Computed values

ordered Hf0.5Zr0.5O2 in Pc, missing Zr atom next to W substituting for Hf, polar orthorhombic phase, Hf and Zr in alternate (001) planes, charge -1, spin 1/2, about C1 symmetry, nucleus: W with 7 O at 1.82 to 2.38 Å, part of the defect, 4.86 Å from the atom with the most spin
functional: r²SCAN on HSE06 geometries
remark: transition-metal guests' couplings missed their lab check; this charge is never the stable one; the isotropic part lacks core polarization; in a test radical the isotropic part was over 25% off the all-electron value
axial ¹⁸³W hyperfine coupling b (A∥ = a + 2b): 0.03 MHz